[HSE06 hybrid DFT] hexagonal SrPdAs (P63/mmc): electronic density of states near the Fermi level (within about 0.2 eV) = 0.375 states/eV per atom
[HISS] orthorhombic Sc5Bi (Cmmm), (0 1 0)-oriented surface, 20.9 Å thick: electronic density of states near the Fermi level (within about 0.2 eV) = 1.256 states/eV per atom
[MVS] orthorhombic TiV3 (Cmcm), (0 0 1)-oriented surface, 10.5 Å thick: electronic density of states near the Fermi level (within about 0.2 eV) = 1.383 states/eV per atom
[vdW-DF3-opt1] tetragonal Ni5AlSe2 (I4/mmm): electronic density of states near the Fermi level (within about 0.2 eV) = 0.538 states/eV per atom
[BLYP] tetragonal Si2C (I41/amd): electronic density of states near the Fermi level (within about 0.2 eV) = 0.149 states/eV per atom
[r2SCAN meta-GGA] monoclinic TaW2 (C2/m), (0 0 1)-oriented surface, 18.2 Å thick: electronic density of states near the Fermi level (within about 0.2 eV) = 0.586 states/eV per atom
[HSE06 hybrid DFT] ZrPd2Al5, thin (100)-oriented layer, thickness ≈ 10 Å, indices referred to the ordered cell, In substituted for the outermost Al (remark: doubtful): electronic density of states near the Fermi level (within about 0.2 eV) = 0.314 states/eV per atom
[r2SCAN meta-GGA] Pd4Au3Sn (I4/mmm), (100) surface, 6.3 Å film: electronic density of states near the Fermi level (within about 0.2 eV) = 0.324 states/eV per atom
[DFT (PBEsol)] tetragonal FeIn2Se4 (I-42m), (1 0 1)-oriented surface, 15.4 Å thick: electronic density of states near the Fermi level (within about 0.2 eV) = 0.387 states/eV per atom, spin polarization P close to the Fermi level = -99.57 %, largest on-site spin moment = 3.138 μB
[DFT (PBEsol)] Ru5Ni3 (P3m1), (11-20) surface, 4.0 Å film: electronic density of states near the Fermi level (within about 0.2 eV) = 1.711 states/eV per atom, spin polarization P close to the Fermi level = -10.32 %, largest on-site spin moment = 0.562 μB
[DFT (PBEsol)] orthorhombic ScMoB2 (Amm2), (0 1 0)-oriented surface, 8.1 Å thick: electronic density of states near the Fermi level (within about 0.2 eV) = 0.667 states/eV per atom
[rev-vdW-DF2] Sc2RuPd (P4/mmm), (110) surface, 9.1 Å film: electronic density of states near the Fermi level (within about 0.2 eV) = 0.672 states/eV per atom
[r2SCAN+SOC] hexagonal BaPdP (P63/mmc), (11-20)-oriented surface, 4.2 Å thick: electronic density of states near the Fermi level (within about 0.2 eV) = 0.814 states/eV per atom
[r2SCAN meta-GGA] tetragonal Zr5Fe4Rh (P4/mmm), (1 1 0)-oriented surface, 8.9 Å thick: electronic density of states near the Fermi level (within about 0.2 eV) = 0.888 states/eV per atom, spin polarization P close to the Fermi level = -38.31 %, largest on-site spin moment = 2.562 μB
[DFT (PBEsol)] tetragonal Zr5Ag (P4/mmm), (1 0 1)-oriented surface, 12.2 Å thick: electronic density of states near the Fermi level (within about 0.2 eV) = 1.156 states/eV per atom
[WC] orthorhombic Ru3Ir (Pmmn): electronic density of states near the Fermi level (within about 0.2 eV) = 0.835 states/eV per atom
[DFT (PBEsol)] MgNiSi (Pnma), (110) surface, 10.1 Å film: electronic density of states near the Fermi level (within about 0.2 eV) = 0.472 states/eV per atom
[WC] tetragonal Ta3Al2 (P4/mbm), (1 0 0)-oriented surface, 10.4 Å thick: electronic density of states near the Fermi level (within about 0.2 eV) = 0.719 states/eV per atom
[HSE06 hybrid DFT] hexagonal IrCu3 (P63/mmc), (10-10)-oriented surface, 9.0 Å thick: electronic density of states near the Fermi level (within about 0.2 eV) = 0.543 states/eV per atom
[r2SCAN meta-GGA] tetragonal MnFe2Ni2 (P4/mmm), (1 1 0)-oriented surface, 6.9 Å thick: electronic density of states near the Fermi level (within about 0.2 eV) = 0.657 states/eV per atom, spin polarization P close to the Fermi level = -49.11 %, largest on-site spin moment = 4.195 μB
[HSE06 hybrid DFT] CaLa2Cu2O6 (I4/mmm), (101) surface, 7.4 Å film: electronic density of states near the Fermi level (within about 0.2 eV) = 0.346 states/eV per atom
[optB88-vdW] LiCu2Si (Fm-3m), (110) surface, 6.0 Å film: electronic density of states near the Fermi level (within about 0.2 eV) = 0.398 states/eV per atom
[r2SCAN meta-GGA] tetragonal Pd8Cu (I4/mmm), (1 1 0)-oriented surface, 5.8 Å thick: electronic density of states near the Fermi level (within about 0.2 eV) = 1.543 states/eV per atom
[DFT (PBEsol)] monoclinic Ti2TaMo6 (C2/m), (0 1 0)-oriented surface, 6.6 Å thick: electronic density of states near the Fermi level (within about 0.2 eV) = 1.162 states/eV per atom
[rev-vdW-DF2] trigonal SnTe2 (P-3m1), (0001)-oriented surface, 11.3 Å thick: electronic density of states near the Fermi level (within about 0.2 eV) = 0.543 states/eV per atom
[vdW-DF3-opt1] tetragonal Sr3CaZn2 (P4/mmm), (1 1 0)-oriented surface, 5.5 Å thick (remark: doubtful): electronic density of states near the Fermi level (within about 0.2 eV) = 0.943 states/eV per atom
[DFT (PBEsol)] tetragonal YFe2BSi (I4mm), (1 0 0)-oriented surface, 3.7 Å thick: electronic density of states near the Fermi level (within about 0.2 eV) = 0.996 states/eV per atom, largest on-site spin moment = 1.871 μB
[r2SCAN meta-GGA] ScZrTiAl (P4/nmm), (100) surface, 8.3 Å film: electronic density of states near the Fermi level (within about 0.2 eV) = 1.222 states/eV per atom
[HSE12s] rhombohedral Y2Pd6B (R-3m): electronic density of states near the Fermi level (within about 0.2 eV) = 0.293 states/eV per atom
[r2SCAN meta-GGA] Cu3Sn, thin (001)-oriented layer, ~10 Å thick, outermost Sn replaced by Al (remark: doubtful): electronic density of states near the Fermi level (within about 0.2 eV) = 0.321 states/eV per atom
[DFT-LDA] trigonal CaMgPt2Al2 (P-3m1), (10-10)-oriented surface, 7.6 Å thick: electronic density of states near the Fermi level (within about 0.2 eV) = 0.446 states/eV per atom
[DFT (PBEsol)] Y2IrSi (Amm2): electronic density of states near the Fermi level (within about 0.2 eV) = 0.682 states/eV per atom, average vF = 3.116 10⁵ m/s, isotropic shear modulus μ (Hill approximation) = 33.25 GPa, VRH Young's modulus = 89.95 GPa, νH = 0.353, longitudinal wave speed cL in a polycrystal = 4.339 km s⁻¹